Q: What does r2SCAN meta-GGA give for La₇B in No. 63?
A: The volume is 34 Å³ per atom.

Q: What does r2SCAN meta-GGA give for a (100)-oriented surface of NiFe₃ in No. 123?
A: The surface energy is 2.4 J/m².

Q: What does r²SCAN+U give for Cu₃Lu₅O₁₂ in No. 199?
A: The shear modulus is 58 GPa and the Young's modulus is 151 GPa.

Q: What does r²SCAN+U give for Al₂NiGeO₆ in No. 146?
A: The shear modulus is 136 GPa and the Young's modulus is 343 GPa.

Task: estimate the r²SCAN+DMFT at 600 K with a fixed double counting, paramagnetic result for K5Hf3Ti4Te14 in P-3m1 (double counting: fixed, bands: r2scan, kelvin: 600).
Answer: paramagnet's gap by DMFT 0.0 eV, paramagnet's largest lasting local moment along one axis by DMFT 1.04 μB and largest instantaneous local moment along one axis by DMFT 1.72 μB

Task: estimate the r²SCAN+rVV10 result for Mo₂Sb₃P₂ in No. 38.
Answer: density 6.93 g/cm³, energy above competing phases 126 meV/atom, cohesive energy 4.22 eV/atom and states at Fermi level 0.43 per eV per atom

In the lab, CuMg0.5Mn1.5O4 (alloy, spinel, Fd-3m) shows a Curie temperature of 57 K.
Q: What does HSE06 fit to orders, Monte Carlo give for Mn₃MgCu₂O₈ in No. 212 (transition: Curie)?
A: The Curie temperature by the fit to orders in HSE06 is 78 K.

In the lab, ZrO2 (monoclinic, P21/c) shows a mean surface energy of 3.4 J/m² (surface enthalpy, anhydrous surface, averaged over facets, calorimetry on nanoparticles).
Q: What does r2SCAN meta-GGA give for a (010)-oriented surface of cotunnite-type zirconia in No. 62?
A: The surface energy is 1.4 J/m².

Q: What does HSE06 hybrid DFT give for Na2Cu3O4 in C2/m?
A: The theoretical least direct gap is 2.73 eV, the density is 4.99 g/cm³ and the energy above competing phases is 26 meV/atom.

Task: estimate the a photovoltaic cell's simulation (drift-diffusion, with HSE06's gap and AMSET on r²SCAN's bands) result for chalcopyrite copper aluminum ditelluride (light: 520, lifetime: 1, gap: HSE06, bands: semilocal).
Answer: cell efficiency under the laser at 520 nm 57.9 %, open-circuit voltage under the laser at 520 nm 1.61 V, short-circuit current per watt under the laser at 520 nm 413 mA/W and fill factor under the laser at 520 nm 87 %

Q: What does r²SCAN+rVV10 give for yttrium monocarbide (YC) in No. 122?
A: The net moment is 0.0 μB per atom.

Task: estimate the r²SCAN+rVV10 result for Au₃YS₃ in No. 167.
Answer: density 8.04 g/cm³ and cohesive energy 4.40 eV/atom